Within r2SCAN shifted to the HSE06 gap, CaC₂O₄ (C2/m) is found to have a zero-frequency electronic refractive index of 1.51, an electronic dielectric constant of 2.29, a refractive index at 589 nm of 1.53, an optical birefringence (λ → ∞) of 0.170, an optical anisotropy Δn (589 nm) of 0.181 and an Abbe number of 50.

high-temperature PbTl₃Br₅ was studied in r2SCAN+rVV10, where its in-plane electron effective mass m*_ab equals 1.6 m_0 and its electron effective mass along c equals 0.48 m_0.

ThCe₅N₆ (C2/m) was studied in r2SCAN meta-GGA, where its saturation magnetization equals 0.22 T and its spin polarization at the Fermi level equals 64 %.

Sr₃Sb₂ (Pnma) was studied in r2SCAN+rVV10, where its mean net atomic charge of Sr from Bader analysis equals 1.37 e and its mean net atomic charge of Sb from Bader analysis equals -2.06 e.